- Ag2 Bi2 O4 Se2 Zr1 [I4/mmm, No. 139], biaxially strained by -0.75% in the (001) plane: PET-OMAD-S (machine-learned potential) energy relative to the unstrained structure 1.451 meV atom⁻¹, average in-plane stress (tensile positive) -1.931 GPa